Computed values

We ran r²SCAN+rVV10 on the reaction Si2H5* + H* → SiH2* + SiH4(g) (elimination from an adsorbed fragment; the group's SiH3 leaves with the other site's H) at two neighbouring atoms of a step's edge (Si-Si2H5 and Si-H) on otherwise H-terminated Si(001)-(2×1) with nonrebonded SB steps (4.73 nm² cell) (remark: not checked against measurements) and found that its activation barrier is 2.69 eV and its reverse barrier (from the adsorbed products) is 0.24 eV. When the reaction O-H* + SiMe3Cl → O-SiMe2Cl* + CH4 (first ligand exchange) on alpha-cristobalite SiO2 (101) surface, single silanol coverage 4.9 /nm² (1.63 nm² cell) is calculated with rev-vdW-DF2//r²SCAN+rVV10 (remark: r2SCAN+rVV10 missed its lab check on barriers; a lower path may exist; other bonds change too), the activation barrier (from the adsorbed state) is 1.89 eV, the transition-state energy (relative to the separated reactants) is 1.40 eV, the reverse barrier (from the adsorbed products) is 2.91 eV and the overall barrier (largest rise from any state to a later one, desorption included) is 1.89 eV. We ran HSE06-D3(BJ)//r²SCAN+rVV10 on the etch step (*Ge)(*GeH)(*Si)SiH + Cl2(g) → (*Ge)(*Si)SiHCl + *GeHCl (Cl2 breaking the Si-Ge dimer bond) on Si0.5Ge0.5(100)-(2×1), with one H on each dimer atom (at a site where one Si atom starts bonded to H at 1.49, Si at 2.36, Ge at 2.40, Ge at 2.45 Å, 1.22 nm² cell) (remark: r2SCAN+rVV10 missed its lab check on barriers; a lower path may exist; one random arrangement of the alloy) and found that its activation barrier (from the adsorbed state) is 0.47 eV, its transition-state energy (relative to the separated reactants) is 0.23 eV, its reverse barrier is 3.50 eV and its overall barrier (largest rise from any state to a later one) is 0.47 eV.